Calculated properties

| compound | space group | system | theory | remark | result |
|---|---|---|---|---|---|
| CaAuBi | F-43m | (110) surface, 19.4 Å film | DFT (LDA) | - | computed band gap 0.00 eV |
| Ta2Nb3Fe | Cm | - | DFT-PBEsol | - | volume 16.3 Å³/atom |
| RhSrO6At(11-20) surface | P312 | thickness t = 5.4 Å | SCAN | doubtful: it includes the strain energy of another functional's geometry | surface energy 0.67 J/m2 |
| ordered InP0.5As0.25Sb0.25 | Cm | substitutional C impurity at the As site (site 2 of 2), 1/6 substitution | r2SCAN+SOC | doubtful: it includes the strain energy of another functional's geometry | substitution energy 3.05 eV |
| H2MnSeO5 | C2/c | neutral Mn vacancy, 36-atom cell | DFT-PBEsol | not the ground state | net spin moment of the cell 13 μB; largest spin moment on one atom 4.093 μB |
| CrMo4V8(110) surface | C2/m | thickness t = 7.6 Å | r2SCAN+rVV10 | - | density of states within about 0.2 eV of the Fermi level 1.120 states/eV per atom |
| Al3Ru2 | I4/mmm | substitutional Ag impurity at the Ru site, 1/10 substitution | rVV10 | doubtful: it includes the strain energy of another functional's geometry | substitution energy 1.59 eV |
| LaPt6Ge3Si | P-6m2 | neutral Ge vacancy, 33-atom cell, from the pure elements | DFT-PBEsol | - | defect formation energy 1.52 eV |